First-principles data

Within GW (G0W0@r2SCAN), tetragonal HgLa2O2Te2 (No. 137) (start: r²SCAN) is found to have a calculated band gap E_g of 1.8 eV.
Within DFT-HSE06, tetragonal Ca2LaZn2Si2O12As (No. 142) is found to have a calculated band gap E_g of 4.7 eV.
Within DFT-HSE06, HfW2O8 (P213) is found to have a calculated band gap E_g of 5.5 eV.
Within DFT-HSE06, monoclinic Al23GdSi6O48 (No. 6) is found to have a calculated band gap E_g of 6.4 eV.